Simulation summary

With optB88-vdW, we obtain for a Pb atom occupying an In lattice site (site 2 of 2) in Pd12AuIn3 (#123) (1 out of 6) (remark: doubtful: it includes the strain energy of another functional's geometry) a substitution energy of 1.17 eV.
Calculations on a Ta atom occupying a Np lattice site in NaCl-type NpP (1 out of 16) with r²SCAN (remark: doubtful: it includes the strain energy of another functional's geometry) yield a substitution energy of 1.57 eV.
Calculations on As substituting for Te in Na3TeH (P63/mmc) (1 in 6) with PBEsol yield a substitution energy of 2.53 eV.
Calculations on a Mn atom occupying a Ti lattice site in Ti2NbIn (#225) (1 out of 16) with r2SCAN+rVV10 (remark: doubtful: the cells may be in different spin or electronic states, so their differences needn't come from the stated change) yield a substitution energy of 0.06 eV.